Computed values

According to GGA-PBEsol, rhombohedral In2Zr8N9 (No. 166) has a V/N of 13.3 Å³ per atom.

According to r²SCAN, hexagonal TaMo2C3 (No. 194) has a ΔHf of -0.29 eV atom⁻¹.

According to r2SCAN+U, the (10-14) surface of calcite-type iron borate (No. 167) (on: cation) has an adsorption energy of H2O at a cation site of -1.20 eV, an adsorption energy of NH3 at a cation site of -1.38 eV and an adsorption energy difference (H2O minus NH3) at a metal or metalloid cation site of 0.18 eV.

At the r²SCAN level, the (11-20) surface of Cs3K3Ge4O (P63mc) shows a non-dissociative CH4 adsorption energy with the r2SCAN functional of -0.13 eV.

At the HSEsol level, orthorhombic YAgBr2Cl2 (No. 65) shows a ΔHf of -1.68 eV atom⁻¹.

According to r²SCAN, orthorhombic ErCoSi (No. 62) has a density of 8.69 g/cc and a D(EF) of 0.65 per eV per atom.

According to r2SCAN+rVV10, the (111) surface of Cs2SrF4 (Cmce) has a surface energy γ of 0.39 J m⁻².

At the r²SCAN level, K2Ti3O6 (P21/m) shows a rigidity modulus of 39 GPa and a modulus of elasticity of 101 GPa.

According to r²SCAN, trigonal Nd2SmPa3O12 (No. 164) has a ΔHf of -3.97 eV atom⁻¹.

At the r²SCAN level, monoclinic ScZr23N32 (No. 6) shows a bulk modulus K of 201 GPa.

At the r²SCAN level, triclinic GdZr6VO16 (No. 1) shows a density of 5.87 g/cc and a cohesive energy of the solid of 7.22 eV atom⁻¹.

According to r2SCAN+rVV10, trigonal ThHf2Se6 (No. 162) (element: Se) has an E_f(V_Se) at the surface of 4.22 eV.